When a (110) slab of cubic lead diselenide (PbSe2) in Pa-3 (PbSe2 (out of Pb2Se2) termination above Se, from the bulk band edges) is calculated with HSE06, the ionisation energy is 4.34 eV.

We ran HSE06 on a Ge–O defect pair (Ge_Si–O_i) in silicon (Si) (remark: shallow levels aren't counted) and found that its only thermodynamically stable charge state is 0 e.

We ran r²SCAN on a (001) slab of tetragonal AgCu2TaS4 in P-42m (half a plane of Ag termination above 2 S) and found that its onset of empty surface states below the bulk CB edge is 0.57 eV and its isotropic surface stress f (tensile positive) is 0.0 N/m.

We ran HSE06 on a (0001) slab of rhombohedral RbTbS2 in R-3m (half a plane of Rb termination above S, from the bulk band edges) (remark: 4f levels left out) and found that its EA is -0.95 eV.

We ran r²SCAN with HSE06 band edges on N on O's site in Ba2P2TeO9 in P-1 (site 2i at 0.47 0.7 0.81) and found that its unpaired-electron count n_unp at a net charge of +1 is 0.00, its unpaired-electron count n_unp at a net charge of 0 is 1 and its unpaired-electron count n_unp at a net charge of -1 is 0.00.

We ran r²SCAN on Ga on Hf's site next to La on Hf's site in HfZrO4 in Pc (an ordered alloy) (remark: the host may rearrange around Ga_Hf–La_Hf(0)) and found that its (2-/0) transition level above the valence band is 0.76 eV.

When F replacing O in monoclinic zirconia (site 4e at 0.43 0.17 0.66) is calculated with DD-RSH-CAM (remark: further charges may be stable), the (0/+) donor level above the valence band is 5.77 eV and the (0/+) donor level below the conduction band is 0.39 eV.

When a (001) slab of monoclinic Ti3Sn5S12 in Pm (S termination above Sn, from the bulk band edges) is calculated with r²SCAN+rVV10, the EA is 4.98 eV.

When a Sr-on-Sc antisite in monoclinic SrSc2F8 in C2/m is calculated with r²SCAN with HSE06 band edges (remark: further charges may be stable), the zero-phonon line for electron capture in charge state 0 is 5.90 eV, the E_rel (e⁻ capture at q = 0) is 2.60 eV, the mean energy of the phonons coupled to electron capture by a center of charge 0 is 57 meV, the lower bound on the Huang–Rhys factor S for electron capture in charge state 0 is 45.4, the classical NMP barrier (e⁻ capture, initial charge state 0) is 1.05 eV and the luminescence peak if a centre of charge 0 captures an electron radiatively is 3.30 eV.

We ran r²SCAN on a (10-10) slab of hexagonal LaPt3Al2 in P6/mmm (half a plane of LaPt termination above Al) and found that its outward relaxation of surface La atoms relative to the slab center is 0.07 Å and its outward relaxation of surface Pt atoms relative to the slab center is -0.04 Å.

We ran r²SCAN+rVV10 with HSE06 band edges on a Se vacancy in orthorhombic BiInSe3 in Cmc21 (site 4a at 0 0.08 0.34) (remark: further charges may be stable) and found that its (0/2+) transition level above the valence band is 0.96 eV and its (0/2+) transition level below the conduction band is 0.52 eV.

When a Ga–N defect pair (Ga_In–N_O) in bixbyite indium oxide is calculated with HSE06 (remark: the host may rearrange around Ga_In–N_O(+4)), the total magnetic moment in charge state +4 is 1 μB.

When Si on La's site next to a vacancy of La in hexagonal La2O3 in P-3m1 is calculated with HSE06 (remark: Si_La–v_La can rearrange into a lower defect), the metastable (2-/-) double acceptor level above the valence band is 1.01 eV, the metastable (2-/-) double acceptor level below the conduction band is 4.29 eV, the metastable (3-/2-) triple acceptor level above the valence band is 5.15 eV and the metastable (3-/2-) triple acceptor level below the conduction band is 0.16 eV.

We ran r²SCAN on a (0001) slab of rhombohedral CaNi3 in R-3m (half a plane of Ni termination above Ca) and found that its outward relaxation of surface Ni atoms relative to the slab center is -0.26 Å.

When a B vacancy in rhombohedral BaHf(BO3)2 in R-3c is calculated with r²SCAN with HSE06 band edges (remark: further charges may be stable), the (3-/2-) triple acceptor level above the valence band is 2.76 eV and the (3-/2-) triple acceptor level below the conduction band is 3.83 eV.

When a H interstitial in orthorhombic TiSn3O8 in Immm is calculated with HSE06 (remark: further charges may be stable), the zero-phonon line for hole capture in charge state 0 is 3.18 eV, the dFC (hole capture, initial charge state 0) is 0.96 eV, the ⟨ħω⟩ (h⁺ capture, initial q = 0) is 78 meV, the Huang–Rhys factor (lower bound) for hole capture in the 0 charge state is 12.3, the classical barrier height Eb for nonradiative h⁺ capture at q = 0 is 1.30 eV and the PL peak position for radiative hole capture by the 0 charge state is 2.23 eV.